Computed values

Compound, Case, Method, Remark, Result
monoclinic (P21/c) HfO2, "clamped to the polar phase's (001) plane at -3% biaxial strain, in its own lowest orientation", DFT (PBEsol), not checked against measurements, "εr^S (static, mean) 17.1; ε⊥ at constant strain (long axis ∥ film normal, twofold axis in the film plane) 14.8; average high-frequency dielectric constant ε∞ 5.01; lowest principal static κ at fixed strain 14.4; intermediate principal static dielectric constant (strain-clamped) 17.9; largest principal static dielectric constant at fixed strain 19.1"
oxygen vacancy defect in a monoclinic-phase ZrO2(010) capacitor with top and bottom TiN(001) electrodes and 5.5 more oxygen atoms per nm², "4.2 angstrom from the electrode's outer atomic plane at interface no. 2, inside monoclinic ZrO2, bonding partners 3 Zr, 9.2×10¹³ per square centimetre", LAK, one site in one model, Bader electrons gained by the electrode from the defect 0.90